{"compound": "reaction Rh(EtCp)(chd)* → Rh(cyclo[C(CHCH3)CHCHCHCH])(chd)* + H* on Rh(111) precovered with 10.2 H per nm²", "system": "1.57 nm² cell, chd: 1,3-cyclohexadiene", "method": "optB88-vdW//rev-vdW-DF2", "remark": "the same calculation in rev-vdW-DF2 missed its lab check on clean surfaces' barriers", "activation barrier relative to the adsorbed reactant [eV]": 0.50, "ETS(covered) − ETS(clean), both relative to the gas phase [eV]": 0.19}
{"compound": "gas-phase reaction Zn(C2H5)(hfac) → Zn(hfac) + C2H5", "system": "hfac: hexafluoroacetylacetonate", "method": "a collision-limit estimate on CCSD(T)//PBE0-D3(BJ) with Lindemann falloff", "remark": "not checked against measurements", "log10(k_max / s⁻¹) at 300 °C in 100 Pa N2, with k_max an upper bound on the rate constant": -7.3}
{"compound": "amorphous Al2O3 with 7.2 F per nm²", "system": "reaction Al* + 3 F* + 3 HCl(g) → Al vacancy + AlCl3(g) + 3 HF(g) at a top Al atom (originally bonded to 2 O and 2 F), 1.11 nm² cell", "method": "r2SCAN+rVV10", "remark": "this method missed its lab check on which materials etch; one patch of a glass that a learned potential made; the surface is metastable, as it has a lower form", "overall reaction energy per removed atom [eV]": 3.99}
{"compound": "Ti2AlC", "space_group": "No. 194", "system": "diffusion of interstitial Co", "method": "RPBE on r2SCAN geometries", "μ(Co) in the lowest-energy state [μ_B]": 0.44}